With r²SCAN on r²SCAN+rVV10 geometries, we obtain for a surface Co atom (bonded to 7 Si, and to C of the adsorbate; 0.2 Å below the adsorbate-free surface's top heavy atom; one of 2 alike) beside reacted Co2(CO)8 (split into 2 × C4CoO4 (on Co and Si)) on clean CoSi2(111) with the surface stacking sequence Si/Co/Si (areal coverage of 0.91 per square nanometer) (remark: other products may be lower) a ground-state partial charge on Co from Bader analysis of -0.58 e, a Bader atomic charge q(Co) in the core-hole final state, hole charge counted of -0.40 e and an initial-state ΔBE(Co 2p3/2) range across like atoms (max − min) of 0.15 eV.
With r²SCAN on r²SCAN+rVV10 geometries, we obtain for a surface Co atom (bonded to 9 Co, and to 2 C of the adsorbate; 0.1 Å above the adsorbate-free surface's top heavy atom; one of 2 alike) beside intact adsorbed pyrrole on adsorbate-free Co (0001) facet (areal coverage of 1.19 per square nanometer) a ground-state partial charge on Co from Bader analysis of 0.06 e, a Bader atomic charge q(Co) in the core-hole final state, hole charge counted of -0.02 e, a ground-state local spin moment of Co of 1.46 μB and a spin magnetic moment localised on the cobalt site with the core-level vacancy present of 0.34 μB.